Calculated properties

wurtzite AlN in P63mc, Li on Al's site, charge +1, spin 3/2, about C3v symmetry, nucleus: Al with 4 N at 1.87 to 1.90 Å, 1.9 Å from the atom with the most spin, mean of 6 alike; hybrid DFT (HSE06) (remark: the isotropic part lacks core polarization); ²⁷Al principal hyperfine constant Aii (smallest in magnitude): -8.11 MHz; intermediate-magnitude principal value of the ²⁷Al hyperfine tensor: -9.20 MHz; largest-magnitude principal component of A(²⁷Al): -9.36 MHz
sapphire (Al2O3), chromium-for-aluminum substitution, charge +1, spin 1, about C1 symmetry, nucleus: Al with 6 O at 1.83 to 2.02 Å, 2.83 Å from the atom with the most spin; hybrid DFT (HSE06) (remark: the isotropic part lacks core polarization); ²⁷Al principal hyperfine constant Aii (smallest in magnitude): 2.27 MHz; intermediate-magnitude principal value of the ²⁷Al hyperfine tensor: 2.30 MHz; largest-magnitude principal component of A(²⁷Al): 5.06 MHz